detailed balance with unit sticking on rev-vdW-DF2 run on HCN* on Ir(111) (remark: this method missed its lab check on binding energies) finished: log10 of the desorption rate constant in s⁻¹ (200 °C) = 2.4, log10 of the desorption rate constant in s⁻¹ (300 °C) = 5.0, log10 of the desorption rate constant in s⁻¹ (400 °C) = 6.7
detailed balance with unit sticking on rev-vdW-DF2 run on Al(CH₃)₂Cl* on Mo(111) (remark: this method missed its lab check on binding energies) finished: log10 of the desorption rate constant in s⁻¹ (200 °C) = -15.9, log10 of the desorption rate constant in s⁻¹ (300 °C) = -9.9, log10 of the desorption rate constant in s⁻¹ (400 °C) = -5.7